Computed values

When Zr3TiC2Sn2 [P3m1] (+1.2% uniaxial strain along [11-20]) is calculated with PET-OMAD-S (machine-learned potential), the mean atomic volume is 16.9 Å3/atom.
When TiAg5 [Cmmm] is calculated with DFT (LDA), the electronic density of states near the Fermi level (within about 0.2 eV) is 0.844 states/eV per atom, the spin polarisation of the electronic states near the Fermi level is 32.23 % and the largest local spin magnetic moment μ_spin is 0.844 μB.
We ran DFT-PBEsol on Mg2GeO4 [I4/mmm] (pressurized to 16 GPa) and found that its hole effective mass (harmonic mean over directions) is 1.196 mₑ.
When Fe2ZnSi [P4/mmm] (uniaxial strain ∥ [001]: +4.5%) is calculated with PET-OMat-S (machine-learned potential), the strain-induced change in total energy is 5.279 meV per atom and the σ_uniaxial (tensile > 0) is 3.055 GPa.